DFT results

We ran DFT (r2SCAN) on P substituting for Al at the Σ5 (210)[001] symmetric tilt grain boundary in L12 Al3Sc (2.68 solute atoms/nm²) and found that its shortest P-Al distance is 2.51 Å, its shortest P-Sc distance is 2.77 Å and its expansion normal to the boundary, relative to the clean one is -0.15 Å.
We ran DFT (r2SCAN) on substitutional P on Cu sites at the θ-CuAl2 (112)[1-10] symmetric tilt boundary (1.21 solute atoms/nm²) (remark: may include another fault beside the boundary; a lower structure may exist) and found that its shortest P-Al distance is 2.37 Å, its shortest P-Cu distance is 2.40 Å, its Bader charge of the P solute is -2.22 e and its expansion normal to the boundary, relative to the clean one is 0.07 Å.